Calculated properties

α-NaVO3 by DFT (r2SCAN) (remark: without LO-TO splitting) => highest optical phonon frequency at Γ 993 cm⁻¹